At the DFT-r2SCAN level, Mg8FeGa8Al7O32 in C2 shows a rigidity modulus of 113 GPa and a modulus of elasticity in tension of 286 GPa.
According to DFT-r2SCAN, Y2AlIrW2O12 in P21 has a rigidity modulus of 93 GPa and a modulus of elasticity in tension of 239 GPa.
According to DFT-r2SCAN, Li7Hf14N18 (lithium hafnium nitride) in C2/m has a rigidity modulus of 157 GPa and a modulus of elasticity in tension of 375 GPa.
At the DFT-r2SCAN level, Zr16N17 (zirconium nitride) in R-3m shows a rigidity modulus of 133 GPa and a modulus of elasticity in tension of 338 GPa.
At the DFT-PBEsol level, Ta3RuSn2C (tantalum ruthenium tin carbide) in Fd-3m shows a rigidity modulus of 121 GPa and a modulus of elasticity in tension of 306 GPa.
At the r²SCAN+U level, RbBaBiF6 (rubidium barium bismuth fluoride) in P-6 shows a rigidity modulus of 27 GPa and a modulus of elasticity in tension of 72 GPa.
At the DFT-r2SCAN level, Ba2Zr6N9 (barium zirconium nitride) in P-1 shows a rigidity modulus of 74 GPa and a modulus of elasticity in tension of 190 GPa.
At the DFT-r2SCAN level, La3CSb in P4/mbm shows a rigidity modulus of 34 GPa and a modulus of elasticity in tension of 87 GPa.